{"compound": "B1 C1 In2 Ir2 Ni4", "space_group": "I4/mmm, No. 139", "method": "r²SCAN", "volume [Å³/atom]": 12.5}
{"compound": "Cu2 Si1", "space_group": "Fm3̄m, No. 225", "method": "vdW-DF3-opt1", "energy of formation [eV/atom]": 0.07}
{"compound": "Ag3Au3O4", "space_group": "R-3m", "method": "r²SCAN", "volume [Å³/atom]": 16.6}
{"compound": "TiRhBi", "space_group": "F-43m", "method": "PET-OMat-S (machine-learned potential)", "energy of formation [eV/atom]": -0.48}